First-principles data

monoclinic SnPt₂S₂Se₄ [C2], nanosheet, layer number N = 1 | LDA | ionization energy: 6.17 eV